Q: What does r2SCAN give for Ga2S2Te [I41md]?
A: The V/N is 26 A^3/atom.

Task: estimate the BEEF-vdW result for substitutional Pb on the Ge site (4-fold site) in Au<sub>4</sub>Sr<sub>2</sub>Ge<sub>3</sub>As [C222] (1 out of 9).
Answer: density of states within about 0.4 eV of the Fermi energy 0.381 states/eV per atom

Q: What does BEEF-vdW give for a neutral In vacancy (next to 1 Hf, 4 In and 7 Ti) in In<sub>6</sub>Ti<sub>5</sub>Hf [Immm] (36-atom simulation cell, with respect to the elemental phases) (remark: doubtful: it includes the strain energy of another functional's geometry)?
A: The defect formation enthalpy ΔH<sub>f</sub> is 1.9 eV.

Q: What does r2SCAN give for Ta<sub>3</sub>GeSi<sub>5</sub>(001) surface [C2] (19.8 Å thick)?
A: The γ<sub>surf</sub> is 2.5 J/m^2.

Task: estimate the DD-RSH-CAM result for CsAuTe2Se [C2/c].
Answer: calculated largest E<sub>g</sub> near the Fermi energy 1.489 eV and calculated energy gap between occupied and unoccupied states 1.489 eV

Task: estimate the r2SCAN result for a neutral Mn vacancy in MnTiTe<sub>4</sub> [P-3m1] (24-atom simulation cell).
Answer: density of states within about 0.4 eV of the Fermi energy 0.509 states/eV per atom, spin polarization near the Fermi level 16.30 %, M<sub>tot</sub> per cell 6.51 μ_B and max. atomic spin moment m<sub>s</sub> 3.385 μ_B

Q: What does BEEF-vdW give for Y substituting for Mg (site 3 of 3) in Mg3Zn5O8 [R3m] (1 in 9) (remark: doubtful: it includes the strain energy of another functional's geometry)?
A: The substitutional energy is -0.3 eV.

Task: estimate the r2SCAN result for Sn<sub>2</sub>Cu(111) surface [Fm-3m] (11.1 Å thick) (remark: doubtful).
Answer: density of states within about 0.2 eV of the Fermi energy 0.485 states/eV per atom

Q: What does optPBE-vdW give for substitutional Cd on the Ca site in Zn<sub>4</sub>PdCa<sub>2</sub>Si<sub>3</sub> [P-4m2] (1 out of 8)?
A: The density of states within about 0.4 eV of the Fermi energy is 0.327 states/eV per atom.

Task: estimate the r²SCAN+D4+SOC result for the (010) surface of BaZnGa [Pnma] (7.3 Å film).
Answer: density of states within about 0.2 eV of the Fermi energy 0.744 states/eV per atom

Q: What does PBEsol give for substitutional N on the O site in a sheet of H<sub>2</sub>P<sub>2</sub>ZrO<sub>6</sub> (1 out of 18)?
A: The substitutional energy is 5.3 eV.

Q: What does PBEsol give for nickel tungstate(001) surface [P2<sub>1</sub>/c] (10.0 Å thick)?
A: The EA is 5.7 eV.

Task: estimate the LDA result for InZnGeAs<sub>3</sub> [Cm].
Answer: density of states within about 0.2 eV of the Fermi energy 0.046 states/eV per atom

Task: estimate the r2SCAN result for CuRh2Se4 [I41/amd].
Answer: density of states within about 0.4 eV of the Fermi energy 0.453 states/eV per atom

Task: estimate the rMS-RPBEl result for substitutional Pt on the Ag site in AgPd<sub>5</sub>P [P4/mmm] (1 out of 4) (remark: doubtful: it includes the strain energy of another functional's geometry).
Answer: substitutional energy 0.0 eV

Q: What does v2-sregTM give for MgSc2Ir [Fm-3m]?
A: The density of states within about 0.2 eV of the Fermi energy is 0.813 states/eV per atom and the average Fermi velocity is 2.866 10⁵ m/s.

Task: estimate the PBEsol+DMFT result for C14 Zn<sub>2</sub>Ti(10-10) surface (4.3 Å thick).
Answer: calculated energy band gap 0.0 eV

Task: estimate the HISS result for InZnPS(11-20) surface [R3m] (4.0 Å thick).
Answer: calculated minimum direct band gap 3.450 eV

Task: estimate the PBEsol result for Zn<sub>2</sub>Au<sub>2</sub>YMg(11-20) surface [P-3m1] (4.4 Å thick).
Answer: density of states within about 0.2 eV of the Fermi energy 0.707 states/eV per atom

Q: What does HSE12s give for NiIr<sub>4</sub>Ru<sub>4</sub>(100) surface [I4/mmm] (8.0 Å thick)?
A: The density of states within about 0.2 eV of the Fermi energy is 0.845 states/eV per atom.

Task: estimate the HSE06 result for Ba4GeTeI2 [P2/m].
Answer: calculated largest E<sub>g</sub> near the Fermi energy 0.419 eV and calculated energy gap between occupied and unoccupied states 0.419 eV

Task: estimate the PBEsol result for the (100) surface of Ir3RhAl4 [I4/mmm] (4.2 Å film).
Answer: density of states within about 0.2 eV of the Fermi energy 0.737 states/eV per atom

Task: estimate the PBEsol+D3 result for ordered Mg<sub>0.5</sub>Zn<sub>0.5</sub>S [P3m1].
Answer: calculated minimum direct band gap 2.309 eV

Q: What does r2SCAN give for HgPb<sub>5</sub>Se<sub>6</sub> [C2/m]?
A: The V/N is 29 A^3/atom.

Q: What does rVV10 give for a neutral Sn vacancy (site 2 of 2) in ZrTiSn2Se8 [P3m1] (48-atom cell, from the pure elements) (remark: doubtful)?
A: The defect formation enthalpy ΔH<sub>f</sub> is 3.8 eV.

Q: What does HSE06 give for AlInSrTe<sub>4</sub>(100) surface [P4/nbm] (8.2 Å thick)?
A: The calculated minimum direct band gap is 2.315 eV.

Task: estimate the r2SCAN result for lithium niobate-type zinc metagermanate.
Answer: lattice parameter along the a axis 5.016 Å and lattice parameter c 13.05 Å

Task: estimate the PBEsol result for Ag<sub>2</sub>RhF<sub>8</sub> [C2/m].
Answer: lattice parameter along the a axis 9.656 Å, cell parameter along the b axis 7.426 Å, lattice parameter c 4.371 Å, crystal density 4.993 g/cm^3, avg. NN distance r<sub>NN</sub> 1.992 Å and β (conventional cell) 92.72 °

Q: What does r²SCAN+rVV10 give for the (100) surface of CrRh8 [I4/mmm] (8.0 Å film)?
A: The γ<sub>surf</sub> is 3.1 J/m^2.

Q: What does OFR2 give for ScRuSi [P-62m]?
A: The R(589 nm) is 46.84 %, the refractive index at 589 nm is 3.552, the extinction coefficient at 589 nm is 2.451, the refractive index at 193 nm is 1.607 and the extinction coefficient at 193 nm is 2.051.

Task: estimate the PBEsol result for ScCaSe<sub>2</sub>(110) surface [P4/mmm] (14.0 Å thick).
Answer: work function φ 2.7 eV

Q: What does r2SCAN give for Mg<sub>2</sub>Ba<sub>3</sub>As<sub>4</sub>(010) surface [C2/m] (6.8 Å thick)?
A: The ionization energy is 3.0 eV.